Simulation summary

| compound | space group | system | functional | largest long-lived d-shell local moment in the paramagnetic state [μB] | largest equal-time local magnetic moment of any d shell [μB] |
|---|---|---|---|---|---|
| CrF<sub>6</sub>Sb | R-3, rhombohedral | at the lattice parameters of MoSbF<sub>6</sub> | PBEsol+DMFT | 2.960 | 3.044 |